Simulation summary

Q: What does GGA-PBE give for the N3 Nb2 Si1(101̄0) surface (space group P3̄m1, no. 164) (5.0 Å thick)?
A: The mean NN distance is 1.926 Å, the distance between the top and bottom atomic planes of the slab is 3.482 Å and the separation of the closest pair of atoms is 1.815 Å.

Q: What does HSE give for the As2 Ga2 In1 Sb1(112̄0) surface (space group P3m1, no. 156) (10.7 Å thick)?
A: The E_vac − E_VBM is 5.19 eV.

Task: estimate the r²SCAN result for the Mg4 S1 Se3(112̄0) surface (space group P6̄m2, no. 187) (4.5 Å thick).
Answer: specific surface energy 0.47 J m-2

Task: estimate the EAM (force field) result for the L10 NiFe(101) surface (12.3 Å thick).
Answer: specific surface energy 1.76 J m-2

Task: estimate the optB88-vdW result for W3MoTe8 (space group Pm).
Answer: electronic DOS in a window of about ±0.4 eV centered on the Fermi energy 0.315 states/eV per atom

Task: estimate the GGA-PBE result for the (11-20) surface of Cd5SeTe4 (space group R3m) (9.2 Å film).
Answer: mean NN distance 2.761 Å, distance between the top and bottom atomic planes of the slab 7.549 Å and separation of the closest pair of atoms 2.621 Å

Q: What does GGA-PBEsol give for a neutral missing Ga atom (VGa) (site 4 of 4) in Al4 As5 Ga4 P3 (space group Pm, no. 6) (32-atom host supercell, chemical potentials taken from the elemental phases) (remark: doubtful)?
A: The E_form is 3.83 eV.

Task: estimate the SevenNet-l3i5 (machine-learned potential) result for γ′-trinickel aluminide (space group Pm3̄m, no. 221).
Answer: mean atomic volume 11.2 Å3/atom

Q: What does GGA-PBEsol give for the wurtzite tin monocarbide(112̄0) surface (7.1 Å layer with hydrogen surface passivation)?
A: The E_vac − E_VBM is 4.75 eV.

Task: estimate the r²SCAN result for a neutral interstitial O atom (Oᵢ) in Ge1 Ru1 (space group Pm3̄m, no. 221) (32-site supercell, μ_Ru at the Ru-rich limit).
Answer: E_form 1.72 eV

Task: estimate the PET-OMat-S (machine-learned potential) result for As3 P1 Tl1 Y3 Zn1 (space group R3m, no. 160).
Answer: E_form -0.78 eV atom⁻¹

Task: estimate the r²SCAN result for a neutral S vacancy (next to 2 Sn and 1 Zr) in a sheet of ZrSn2S6 (27-atom cell).
Answer: thickness between the outermost atoms 3.232 Å, mean outward relaxation of the nearest neighbours around the defect 0.121 Å and maximum displacement of a host atom from its unrelaxed position 0.517 Å

Q: What does GGA-PBE give for a Ga-on-Al substitution (GaAl) (site 3 of 4) in Al4 As1 P3 (space group R3m, no. 160) (sublattice concentration 1/16)?
A: The energy of substitution is 0.44 eV.

Task: estimate the GGA-PBEsol result for a neutral native P interstitial (Pᵢ) in Al1 In3 P4 (space group P4̄3m, no. 215) (supercell of 32 atoms).
Answer: cell spin magnetic moment 0.986 Bohr magnetons and highest spin magnetic moment among all atomic sites 0.177 Bohr magnetons

Task: estimate the GGA-PBEsol result for a neutral missing O atom (VO) in cubic strontium titanium oxide (space group Pm3̄m, no. 221) (35-atom host supercell, chemical potentials taken from the elemental phases).
Answer: E_form 5.17 eV

Q: What does r²SCAN give for Ga1 Mg1 Ni2 (space group Fm3̄m, no. 225)?
A: The electronic DOS in a window of about ±0.2 eV centered on the Fermi energy is 0.590 states/eV per atom and the avg. Fermi velocity v_F is 5.424 10⁵ m/s.